Simulation summary

Q: What does r2SCAN give for one Cl atom replacing one O atom in a-InGaZnO4 cooled at a rate of 270 K ps⁻¹ (on the oxygen site formerly bound to gallium at 1.87 Å, zinc at 2.03 and 2.05 Å and indium at 2.26 Å) (remark: a learned potential made the glass; not checked against measurements; one site in one model; includes a lasting rearrangement of the glass; in a larger cell the conduction band may take its electrons)?
A: The transition level below conduction band (+1/-1) is -0.52 eV.

Task: estimate the DD-PBE0 result for N on O's site in amorphous In-Ga oxide (In:Ga = 1:2) (at an O site originally bonded to Ga at 1.79 Å, Ga at 1.83 Å) (remark: a learned potential made the glass; not checked against measurements, and a related check on crystals missed; a single hole may be bound too weakly; one site in one model).
Answer: transition level below conduction band (+1/0) 1.21 eV, transition level below conduction band (0/-1) 1.42 eV, transition level above valence band (+1/0) 2.85 eV and transition level above valence band (0/-1) 2.64 eV

Task: estimate the r2SCAN result for the O-site F dopant in amorphous InGaZnO (In/Ga/Zn = 1/1/2) (on the oxygen site formerly bound to gallium at 1.92 Å, zinc at 1.94 and 2.03 Å and indium at 2.20 Å) (remark: a learned potential made the glass; not checked against measurements; one site in one model; in a larger cell the conduction band may take its electrons; the ion has left its site, so it's more like an interstitial near a neutral vacancy; includes a lasting rearrangement of the glass).
Answer: transition level below conduction band (+1/-1) -0.83 eV

Q: What does HSE06 (relaxed in HSE06) give for the O-site N dopant in amorphous InGaZnO (In/Ga/Zn = 1/3/2) (O site, original bond lengths 1.89 Å (Ga) and 1.99, 1.99, 2.00 Å (Zn)) (remark: a learned potential made the glass; not checked against measurements, and a related check on crystals missed; the RPA puts such levels lower in energy; one site in one model)?
A: The transition level below conduction band (+1/-1) is 0.96 eV.